First-principles data

compound, functional, remark, enthalpy of the singlet transition state relative to the separated reactants at 298 K [kJ/mol]
vapor-phase conversion of SiHCl3 and AlH3 into SiH2Cl2 and AlH2Cl by exchange of ligands, CCSD(T)//ωB97X-D3(BJ), not checked against measurements, 6.8